Calculated properties

Crystal  System  Theory  Remark  Result
amorphous indium-zinc oxide (1:2 In:Zn)  Zn atom (bonded to 4 O; 3.70 Å from the defect) at an O vacancy with one H 3.9 Å away (charge -1; as H on metal; the missing O was bonded to 1 In and 3 Zn; the metals nearest to the vacant site are In at 1.7 Å, Zn at 1.8 Å, In at 2.4 Å, In at 2.5 Å and Zn at 3.2 Å)  LAK on r2SCAN geometries  such values missed their lab check; a learned potential made the glass; it may ionize in a larger cell; metals trap two of the electrons, and in HSE06 such forms are almost never as stable as charge +1; includes a lasting rearrangement of the glass; the sign means little, as η is near 1  ⁶⁷Zn quadrupolar coupling constant C_Q -17.0 MHz
amorphous Ga-Zn oxide (Ga:Zn = 1:5)  Zn atom (bonded to 4 O; 3.64 Å from the defect) at interstitial H (charge -1; as H on metal; nearest metals Zn at 1.6 Å, Zn at 1.7 Å, Zn at 3.1 Å, Zn at 3.5 Å and Ga at 3.5 Å)  r2SCAN  such values missed their lab check; a learned potential made the glass; usually not the lowest form at this charge; includes a lasting rearrangement of the glass  ⁶⁷Zn quadrupolar coupling constant C_Q -15.1 MHz; EFG asymmetry parameter η 0.81
amorphous gallium-zinc oxide (1:2 Ga:Zn)  Zn atom (bonded to 4 O; 3.21 Å from the defect) at an O vacancy holding one H (charge +1; as H on metal; the missing O was bonded to 2 Ga and 1 Zn; nearest metals Zn at 1.9 Å, Ga at 2.0 Å, Ga at 2.4 Å, Zn at 3.2 Å and Ga at 3.3 Å)  LAK on r2SCAN geometries  such values missed their lab check; a learned potential made the glass  ⁶⁷Zn quadrupolar coupling constant C_Q 32.3 MHz
amorphous InGaZnO4  Zn atom (bonded to 5 O; 3.87 Å from the defect) at an O vacancy (charge +2; the missing O was bonded to 1 In, 1 Ga and 2 Zn; nearest metals Zn at 1.9 Å, Ga at 2.0 Å, Zn at 2.4 Å, In at 2.5 Å and Ga at 3.2 Å)  r2SCAN  such values missed their lab check; a learned potential made the glass  ⁶⁷Zn quadrupolar coupling constant C_Q 11.9 MHz; EFG asymmetry parameter η 0.49